rubidium barium tantalum oxide RbBa$_2$TaO$_5$ in Immm, No. 71 by DFT-LDA (remark: doubtful: it includes the strain energy of another functional's geometry) => formation enthalpy -3.11 eV/atom